Calculated properties

At the DFT-r2SCAN level, the (100) face of BaO₃ in Aea2 (top layer O, then BaO) shows a change in distance of the outermost O atoms from the slab midplane on relaxation of -0.17 Å.

At the r2SCAN+rVV10 with HSE06 band edges level, Ti-site Al in CuTiPSe₅ in P1̄ (2i site, fractional coordinates 0.23, 0.5, 0.5, growth regime where this defect forms most readily) (remark: further charges may be stable) shows a defect formation energy with EF halfway between the VBM and CBM of 0.32 eV.